Calculated properties

Calculations on missing oxygen atom in an amorphous InGaZnO$_{4}$ network quenched at 270 K/ps (168-atom sample no. 8) with HSE06 (relaxed in HSE06) + transition-state theory with r2SCAN prefactors (remark: a learned potential made the glass; not checked against measurements; corrected for the glass's own relaxation) yield a log10 D$_{eff}$ [cm²/s] (T = 100 °C, E$_{F}$ = CBM, trapping at q = 0) of -19.4, a log10 D$_{eff}$ [cm²/s] (T = 200 °C, E$_{F}$ = CBM, trapping at q = 0) of -15.7, a log10 D$_{eff}$ [cm²/s] (T = 300 °C, E$_{F}$ = CBM, trapping at q = 0) of -13.3 and a log10 D$_{eff}$ [cm²/s] (T = 400 °C, E$_{F}$ = CBM, trapping at q = 0) of -11.6.

Calculations on H_i in a-In-Ga-Zn-O (In:Ga:Zn = 2:1:2) (mean over samples) with DD-PBE0 + transition-state theory with r2SCAN prefactors (remark: a learned potential made the glass; the activation energy is too high, to judge by measurements) yield a log10 diffusion coefficient (cm²/s) of the defect with charge +1 at T = 100 °C of -18.6, a log10 diffusion coefficient (cm²/s) of the defect with charge +1 at T = 200 °C of -14.9, a log10 diffusion coefficient (cm²/s) of the defect with charge +1 at T = 300 °C of -12.6 and a log10 diffusion coefficient (cm²/s) of the defect with charge +1 at T = 400 °C of -10.9.

Calculations on O-vacancy defect in an a-In-Zn-O film composition of In:Zn = 1:2 (atomic) (156-atom sample no. 3) with DD-PBE0 + transition-state theory with r2SCAN prefactors (remark: a learned potential made the glass; not checked against measurements) yield a log10 D$_{eff}$ [cm²/s] (T = 100 °C, E$_{F}$ = CBM, trapping at q = 0) of -19.7, a log10 D$_{eff}$ [cm²/s] (T = 200 °C, E$_{F}$ = CBM, trapping at q = 0) of -15.9, a log10 D$_{eff}$ [cm²/s] (T = 300 °C, E$_{F}$ = CBM, trapping at q = 0) of -13.4 and a log10 D$_{eff}$ [cm²/s] (T = 400 °C, E$_{F}$ = CBM, trapping at q = 0) of -11.7.

With r2SCAN + transition-state theory, we obtain for V_O defect in amorphous In-Ga-Zn oxide, In/Ga/Zn = 3/2/1 (174-atom sample no. 5) (remark: a learned potential made the glass; not checked against measurements) a log10 diffusion coefficient (cm²/s) of the defect with charge +2 at T = 100 °C of -18.0, a log10 diffusion coefficient (cm²/s) of the defect with charge +2 at T = 200 °C of -14.6, a log10 diffusion coefficient (cm²/s) of the defect with charge +2 at T = 300 °C of -12.4 and a log10 diffusion coefficient (cm²/s) of the defect with charge +2 at T = 400 °C of -10.9.

Calculations on hydrogen interstitial defect in a-Ga-Zn-O, Ga/Zn = 1/1 (162-atom sample no. 1) with r2SCAN + transition-state theory (remark: a learned potential made the glass; the activation energy is too high, to judge by measurements) yield a log10 diffusion coefficient (cm²/s) of the defect with charge +1 at T = 100 °C of -16.7, a log10 diffusion coefficient (cm²/s) of the defect with charge +1 at T = 200 °C of -13.4, a log10 diffusion coefficient (cm²/s) of the defect with charge +1 at T = 300 °C of -11.2 and a log10 diffusion coefficient (cm²/s) of the defect with charge +1 at T = 400 °C of -9.7.

With DD-PBE0 + transition-state theory with r2SCAN prefactors, we obtain for H_i in a-In-Ga-Zn-O (In:Ga:Zn = 3:1:1) (168-atom sample no. 2) (remark: a learned potential made the glass; the activation energy is too high, to judge by measurements; the highest saddle's energy is only estimated) a log10 diffusion coefficient (cm²/s) of the defect with charge +1 at T = 100 °C of -18.7, a log10 diffusion coefficient (cm²/s) of the defect with charge +1 at T = 200 °C of -14.9, a log10 diffusion coefficient (cm²/s) of the defect with charge +1 at T = 300 °C of -12.5 and a log10 diffusion coefficient (cm²/s) of the defect with charge +1 at T = 400 °C of -10.8.

Calculations on V_O defect in amorphous In-Ga-Zn oxide, In/Ga/Zn = 10/1/1 (mean over samples) with HSE06 + transition-state theory with r2SCAN prefactors (remark: a learned potential made the glass; not checked against measurements) yield a log10 D$_{eff}$ [cm²/s] (T = 100 °C, E$_{F}$ = CBM, trapping at q = 0) of -18.9, a log10 D$_{eff}$ [cm²/s] (T = 200 °C, E$_{F}$ = CBM, trapping at q = 0) of -15.2, a log10 D$_{eff}$ [cm²/s] (T = 300 °C, E$_{F}$ = CBM, trapping at q = 0) of -12.9 and a log10 D$_{eff}$ [cm²/s] (T = 400 °C, E$_{F}$ = CBM, trapping at q = 0) of -11.3.

Calculations on H_i in a-In-Ga-Zn-O (In:Ga:Zn = 1:1:4) (156-atom sample no. 2) with HISS + transition-state theory with r2SCAN prefactors (remark: a learned potential made the glass; the activation energy is too high, to judge by measurements) yield a log10 diffusion coefficient (cm²/s) of the defect with charge +1 at T = 100 °C of -20.2, a log10 diffusion coefficient (cm²/s) of the defect with charge +1 at T = 200 °C of -16.1, a log10 diffusion coefficient (cm²/s) of the defect with charge +1 at T = 300 °C of -13.5 and a log10 diffusion coefficient (cm²/s) of the defect with charge +1 at T = 400 °C of -11.6.

Calculations on H_i in a-In-Ga-Zn-O (In:Ga:Zn = 1:2:1) (171-atom sample no. 4) with HSE06 + transition-state theory with r2SCAN prefactors (remark: a learned potential made the glass; the activation energy is too high, to judge by measurements) yield a log10 diffusion coefficient (cm²/s) of the defect with charge +1 at T = 100 °C of -20.3, a log10 diffusion coefficient (cm²/s) of the defect with charge +1 at T = 200 °C of -16.3, a log10 diffusion coefficient (cm²/s) of the defect with charge +1 at T = 300 °C of -13.8 and a log10 diffusion coefficient (cm²/s) of the defect with charge +1 at T = 400 °C of -12.0.

Calculations on hydrogen interstitial defect in a-Ga-Zn-O, Ga/Zn = 2/1 (168-atom sample no. 7) with HISS + transition-state theory with r2SCAN prefactors (remark: a learned potential made the glass; the activation energy is too high, to judge by measurements) yield a log10 diffusion coefficient (cm²/s) of the defect with charge +1 at T = 100 °C of -19.1, a log10 diffusion coefficient (cm²/s) of the defect with charge +1 at T = 200 °C of -15.4, a log10 diffusion coefficient (cm²/s) of the defect with charge +1 at T = 300 °C of -13.0 and a log10 diffusion coefficient (cm²/s) of the defect with charge +1 at T = 400 °C of -11.3.

Calculations on interstitial H in amorphous In-Ga-Zn oxide (In:Ga:Zn = 2:1:3) (162-atom sample no. 7) with HSE06 (relaxed in HSE06) + transition-state theory with r2SCAN prefactors (remark: a learned potential made the glass; the activation energy is too high, to judge by measurements) yield a log10 D$_{eff}$ [cm²/s] (T = 100 °C, E$_{F}$ = CBM, trapping at q = -1) of -18.1, a log10 D$_{eff}$ [cm²/s] (T = 200 °C, E$_{F}$ = CBM, trapping at q = -1) of -14.6, a log10 D$_{eff}$ [cm²/s] (T = 300 °C, E$_{F}$ = CBM, trapping at q = -1) of -12.3 and a log10 D$_{eff}$ [cm²/s] (T = 400 °C, E$_{F}$ = CBM, trapping at q = -1) of -10.7.

Calculations on H_i in a-In-Ga-Zn-O (In:Ga:Zn = 1:4:1) (174-atom sample no. 8) with HISS + transition-state theory with r2SCAN prefactors (remark: a learned potential made the glass; the activation energy is too high, to judge by measurements) yield a log10 D$_{eff}$ [cm²/s] (T = 100 °C, E$_{F}$ = CBM, trapping at q = -1) of -24.3, a log10 D$_{eff}$ [cm²/s] (T = 200 °C, E$_{F}$ = CBM, trapping at q = -1) of -19.3, a log10 D$_{eff}$ [cm²/s] (T = 300 °C, E$_{F}$ = CBM, trapping at q = -1) of -16.0 and a log10 D$_{eff}$ [cm²/s] (T = 400 °C, E$_{F}$ = CBM, trapping at q = -1) of -13.6.

With HISS + transition-state theory with r2SCAN prefactors, we obtain for interstitial H in amorphous In-Ga-Zn oxide (In:Ga:Zn = 2:3:1) (174-atom sample no. 4) (remark: a learned potential made the glass; the activation energy is too high, to judge by measurements) a log10 diffusion coefficient (cm²/s) of the defect with charge +1 at T = 100 °C of -21.7, a log10 diffusion coefficient (cm²/s) of the defect with charge +1 at T = 200 °C of -17.4, a log10 diffusion coefficient (cm²/s) of the defect with charge +1 at T = 300 °C of -14.7 and a log10 diffusion coefficient (cm²/s) of the defect with charge +1 at T = 400 °C of -12.7.

Calculations on an O vacancy in amorphous In-Ga-Zn oxide (In:Ga:Zn = 1:1:2) (mean over samples) with r2SCAN + transition-state theory (remark: a learned potential made the glass; not checked against measurements) yield a log10 diffusion coefficient (cm²/s) of the defect with charge +2 at T = 100 °C of -18.0, a log10 diffusion coefficient (cm²/s) of the defect with charge +2 at T = 200 °C of -14.5, a log10 diffusion coefficient (cm²/s) of the defect with charge +2 at T = 300 °C of -12.3 and a log10 diffusion coefficient (cm²/s) of the defect with charge +2 at T = 400 °C of -10.8.

With HSE06 (relaxed in HSE06) + transition-state theory with r2SCAN prefactors, we obtain for an O vacancy in amorphous In-Ga-Zn oxide (In:Ga:Zn = 1:3:2) (168-atom sample no. 5) (remark: a learned potential made the glass; not checked against measurements) a log10 D$_{eff}$ [cm²/s] (T = 100 °C, E$_{F}$ = CBM, trapping at q = 0) of -28.1, a log10 D$_{eff}$ [cm²/s] (T = 200 °C, E$_{F}$ = CBM, trapping at q = 0) of -22.2, a log10 D$_{eff}$ [cm²/s] (T = 300 °C, E$_{F}$ = CBM, trapping at q = 0) of -18.4 and a log10 D$_{eff}$ [cm²/s] (T = 400 °C, E$_{F}$ = CBM, trapping at q = 0) of -15.7.

Calculations on hydrogen interstitial defect in a-In-Zn-O, In/Zn = 1/5 (150-atom sample no. 1) with HSE06 + transition-state theory with r2SCAN prefactors (remark: a learned potential made the glass; the activation energy is too high, to judge by measurements) yield a log10 diffusion coefficient (cm²/s) of the defect with charge +1 at T = 100 °C of -17.8, a log10 diffusion coefficient (cm²/s) of the defect with charge +1 at T = 200 °C of -14.2, a log10 diffusion coefficient (cm²/s) of the defect with charge +1 at T = 300 °C of -11.9 and a log10 diffusion coefficient (cm²/s) of the defect with charge +1 at T = 400 °C of -10.3.

Calculations on hydrogen interstitial defect in a-In-Zn-O, In/Zn = 5/1 (174-atom sample no. 5) with DD-PBE0 + transition-state theory with r2SCAN prefactors (remark: a learned potential made the glass; the activation energy is too high, to judge by measurements) yield a log10 diffusion coefficient (cm²/s) of the defect with charge +1 at T = 100 °C of -18.7, a log10 diffusion coefficient (cm²/s) of the defect with charge +1 at T = 200 °C of -14.8, a log10 diffusion coefficient (cm²/s) of the defect with charge +1 at T = 300 °C of -12.3 and a log10 diffusion coefficient (cm²/s) of the defect with charge +1 at T = 400 °C of -10.5.

Calculations on O-vacancy defect in an a-In-Ga-O film composition of In:Ga = 2:1 (atomic) (180-atom sample no. 6) with HISS + transition-state theory with r2SCAN prefactors (remark: a learned potential made the glass; not checked against measurements; the highest saddle's energy is only estimated; corrected for the glass's own relaxation) yield a log10 diffusion coefficient (cm²/s) of the defect with charge +2 at T = 100 °C of -24.8, a log10 diffusion coefficient (cm²/s) of the defect with charge +2 at T = 200 °C of -19.7, a log10 diffusion coefficient (cm²/s) of the defect with charge +2 at T = 300 °C of -16.4 and a log10 diffusion coefficient (cm²/s) of the defect with charge +2 at T = 400 °C of -14.1.

With HSE06 + transition-state theory with r2SCAN prefactors, we obtain for hydrogen interstitial in a-Ga$_{2}$O$_{3}$ (180-atom sample no. 1) (remark: a learned potential made the glass; the activation energy is too high, to judge by measurements) a log10 D$_{eff}$ [cm²/s] (T = 100 °C, E$_{F}$ = CBM, trapping at q = -1) of -19.9, a log10 D$_{eff}$ [cm²/s] (T = 200 °C, E$_{F}$ = CBM, trapping at q = -1) of -15.7, a log10 D$_{eff}$ [cm²/s] (T = 300 °C, E$_{F}$ = CBM, trapping at q = -1) of -13.0 and a log10 D$_{eff}$ [cm²/s] (T = 400 °C, E$_{F}$ = CBM, trapping at q = -1) of -11.1.

Calculations on hydrogen interstitial defect in a-In-Zn-O, In/Zn = 2/1 (mean over samples) with DD-PBE0 + transition-state theory with r2SCAN prefactors (remark: a learned potential made the glass; the activation energy is too high, to judge by measurements) yield a log10 D$_{eff}$ [cm²/s] (T = 100 °C, E$_{F}$ = CBM, trapping at q = -1) of -18.8, a log10 D$_{eff}$ [cm²/s] (T = 200 °C, E$_{F}$ = CBM, trapping at q = -1) of -15.1, a log10 D$_{eff}$ [cm²/s] (T = 300 °C, E$_{F}$ = CBM, trapping at q = -1) of -12.7 and a log10 D$_{eff}$ [cm²/s] (T = 400 °C, E$_{F}$ = CBM, trapping at q = -1) of -11.0.

Calculations on O-vacancy defect in an a-Ga-Zn-O film composition of Ga:Zn = 5:1 (atomic) (174-atom sample no. 2) with HSE06 (relaxed in HSE06) + transition-state theory with r2SCAN prefactors (remark: a learned potential made the glass; not checked against measurements) yield a log10 D$_{eff}$ [cm²/s] (T = 100 °C, E$_{F}$ = CBM, trapping at q = 0) of -31.3, a log10 D$_{eff}$ [cm²/s] (T = 200 °C, E$_{F}$ = CBM, trapping at q = 0) of -24.7, a log10 D$_{eff}$ [cm²/s] (T = 300 °C, E$_{F}$ = CBM, trapping at q = 0) of -20.4 and a log10 D$_{eff}$ [cm²/s] (T = 400 °C, E$_{F}$ = CBM, trapping at q = 0) of -17.4.

Calculations on an O vacancy in amorphous In-Ga-Zn oxide (In:Ga:Zn = 1:3:6) (154-atom sample no. 1) with HSE06 + transition-state theory with r2SCAN prefactors (remark: a learned potential made the glass; not checked against measurements) yield a log10 D$_{eff}$ [cm²/s] (T = 100 °C, E$_{F}$ = CBM, trapping at q = 0) of -26.6, a log10 D$_{eff}$ [cm²/s] (T = 200 °C, E$_{F}$ = CBM, trapping at q = 0) of -20.9, a log10 D$_{eff}$ [cm²/s] (T = 300 °C, E$_{F}$ = CBM, trapping at q = 0) of -17.2 and a log10 D$_{eff}$ [cm²/s] (T = 400 °C, E$_{F}$ = CBM, trapping at q = 0) of -14.7.

With HSE06 (relaxed in HSE06) + transition-state theory with r2SCAN prefactors, we obtain for O-vacancy defect in an a-In-Ga-O film composition of In:Ga = 1:2 (atomic) (mean over samples) (remark: a learned potential made the glass; not checked against measurements) a log10 D$_{eff}$ [cm²/s] (T = 100 °C, E$_{F}$ = CBM, trapping at q = 0) of -21.1, a log10 D$_{eff}$ [cm²/s] (T = 200 °C, E$_{F}$ = CBM, trapping at q = 0) of -16.8, a log10 D$_{eff}$ [cm²/s] (T = 300 °C, E$_{F}$ = CBM, trapping at q = 0) of -14.1 and a log10 D$_{eff}$ [cm²/s] (T = 400 °C, E$_{F}$ = CBM, trapping at q = 0) of -12.2.

Calculations on interstitial H in amorphous In-Ga-Zn oxide (In:Ga:Zn = 5:1:6) (162-atom sample no. 3) with HISS + transition-state theory with r2SCAN prefactors (remark: a learned potential made the glass; the activation energy is too high, to judge by measurements; the highest saddle's energy is only estimated) yield a log10 diffusion coefficient (cm²/s) of the defect with charge +1 at T = 100 °C of -17.9, a log10 diffusion coefficient (cm²/s) of the defect with charge +1 at T = 200 °C of -14.4, a log10 diffusion coefficient (cm²/s) of the defect with charge +1 at T = 300 °C of -12.2 and a log10 diffusion coefficient (cm²/s) of the defect with charge +1 at T = 400 °C of -10.6.